DFT results

When CaEuFeNbO6 [F-43m, No. 216] is calculated with r2SCAN+U, the net magnetic moment μ is 0.2 μB per atom. When Ba3Zn2Bi2Sb2 [C2/m, No. 12] is calculated with r2SCAN+rVV10, the DOS at the Fermi level (SOC included) is 0.19 per eV per atom. When YFe6Sn6 [P6/mmm, No. 191] is calculated with r2SCAN, the DOS at the Fermi level (SOC included) is 0.43 per eV per atom. When MnAsSe [P2_1/c, No. 14] is calculated with HSE06, the calculated E_g is 0.0 eV. When Fe5Co3 [I4/mmm, No. 139] is calculated with r2SCAN, the shortest Fe–Co bond length is 2.45 angstrom and the Fe–Fe nearest-neighbor distance is 2.46 angstrom. When Y6CdSi2S14 [P3] is calculated with r2SCAN, the effective mass of holes in the a–b plane is 2.5 m₀ and the m_h* (∥ c) is 4.5 m₀. When WSi2O6 [C2/c] is calculated with r2SCAN+U, the valence-band effective DOS at 300 K is 2e+20 per cm³, the valence-band separation E_v1 − E_v2 within the VBM spin channel is 0.06 eV and the energy separation between the spin-up and spin-down valence-band maxima is 2.34 eV. We ran r2SCAN on Rh2In5 [C2/m, No. 12] and found that its worst-axis ρ_0λ is 32.4 ×10⁻¹⁶ Ω m². When K2LaBiS4 [P2/m, No. 10] is calculated with r2SCAN+rVV10 shifted to the HSE06 gap, the RI (long-wavelength limit) is 2.43, the high-frequency dielectric constant is 5.89, the refractive index at 589 nm is 2.61, the birefringence in the long-wavelength limit is 0.200, the birefringence at 589 nm is 0.275 and the Abbe no. is 9.8. We ran r2SCAN+U+rVV10 shifted to the HSE06 gap on ZnMoF6 [C2/m, No. 12] and found that its calculated absorption onset energy minus bandgap is 0.48 eV, its optical absorption edge at 10 μm⁻¹ (direct transitions only) is 5.52 eV, its direct absorption coefficient at 589 nm is 0.00 per μm and its ideal solar cell efficiency for a 0.5 μm thick absorber with direct absorption only is 1.1 %. We ran r2SCAN on ordered LaGa1.5Al0.5 [Fmmm, No. 69] and found that its formation enthalpy is -0.8 eV per atom. When V4Pd5 [I4/mmm, No. 139] is calculated with r2SCAN, the average Bader charge of V is 0.77 e and the average Bader charge of Pd is -0.62 e. When CaY2SnC [P4/mmm, No. 123] is calculated with r2SCAN, the real part ε_1 of the complex permittivity for 633 nm light is 8.0 and the imaginary part of the relative permittivity at 633 nm is 14. We ran r2SCAN on Ba2Pd3PtSb4 [P-4m2, No. 115] and found that its average Bader charge of Ba is 1.30 e, its average Bader charge of Pd is -0.60 e, its average Bader charge of Pt is -0.91 e and its average Bader charge of Sb is 0.02 e. When SrNiPaS3 [Cmcm, No. 63] is calculated with r2SCAN shifted to the HSE06 gap, the calculated absorption onset energy minus bandgap is 0.04 eV, the optical absorption edge at 10 μm⁻¹ (direct transitions only) is 0.97 eV, the direct absorption coefficient at 589 nm is 31 per μm and the ideal solar cell efficiency for a 0.5 μm thick absorber with direct absorption only is 21.0 %. We ran HSE06 on Sr3PdAs4 [Immm, No. 71] and found that its calculated E_g is 0.0 eV. We ran r2SCAN on NbCoNiGa [F-43m, No. 216] and found that its max. atomic-sphere spin moment m_s is 1.45 μB. When K3CeU2Te6 [C2/m, No. 12] is calculated with HSE06, the calculated E_g is 1.3 eV. We ran r2SCAN on LaNi2Si3 [I4/mmm, No. 139] and found that its ⟨ε_2^inter⟩ (800–2500 nm) is 31. When Ba3Fe2O6 [I4/mmm] is calculated with r2SCAN+U, the slope of E_g versus pressure is -6.8 meV/GPa, the calculated band gap volume deformation potential is 0.71 eV, the calculated volume deformation potential of the minimum direct band gap is -1.24 eV, the d(log moment)/d(log volume) is 0.13 and the bulk modulus under hydrostatic loading is 105 GPa. When U3Co3Sb4 [I-43d, No. 220] is calculated with r2SCAN, the occupied Sb 5s band centre relative to E_F is -9.68 eV, the 5p-projected electron count per Sb site in the occupied bands is 3.3 and the occupied Sb 5p band centre relative to E_F is -3.09 eV. We ran r2SCAN on Mg3Pt [P6_3/mmc, No. 194] and found that its shortest Mg–Pt bond length is 2.65 angstrom. When Ta2O2(SO4)3 [Pna2_1, No. 33] is calculated with r2SCAN, the 5d-projected electron count per Ta site in the occupied bands is 2.5, the Ta 5d-band center vs. VBM (occupied states) is -3.38 eV, the 3p-projected electron count per S site in the occupied bands is 1.2, the S 3p-band center vs. VBM (occupied states) is -6.45 eV, the 2p-projected electron count per O site in the occupied bands is 4.8 and the O 2p-band center vs. VBM (occupied states) is -2.84 eV. We ran r2SCAN on URuGa [P-62m, No. 189] and found that its modulus of the U atomic spin moment with SO coupling is 1.70 μB and its total spin moment (SOC included) is 1.89 μB per formula unit. We ran HSE06 on K2PuF6 [Immm] and found that its calculated E_g^dir is 3.71 eV. When Au2ZnAl6 [Immm, No. 71] is calculated with r2SCAN, the avg. Bader vol. (Au) is 38.5 Å³, the avg. Bader vol. (Zn) is 29.0 Å³ and the avg. Bader vol. (Al) is 9.0 Å³. We ran r2SCAN+rVV10 on C14H16CoN6O4S2 [P-1] and found that its elastic stiffness constant C44 is 9.3 GPa, its elastic stiffness constant C55 is 8.1 GPa, its elastic stiffness constant C66 is 9.2 GPa, its elastic stiffness constant C14 is -1.3 GPa, its elastic stiffness constant C15 is 0.6 GPa and its elastic stiffness constant C16 is 5.4 GPa. When SrZn3Al4 [P4/mmm, No. 123] is calculated with r2SCAN, the Al NQCC (absolute value) is 2.45 MHz and the highest ν_NQR(Al) is 0.733 MHz. We ran r2SCAN+U on nickel metaphosphate [C2/c, No. 15] and found that its net magnetic moment μ is 0.0 μB per atom. We ran r2SCAN on V2WAl [P4/mmm, No. 123] and found that its L* is 79, its CIELAB a* is 0.00, its b* is -1 and its C* is 1. We ran r2SCAN+U on K2Mn3(SO4)3(OH)2·2H2O [Cmc2_1, No. 36] and found that its conduction-band effective mass is 0.54 m₀. When Fe3Pd4Cu2 [C2/m, No. 12] is calculated with r2SCAN, the μ_Cu is 0.06 μB.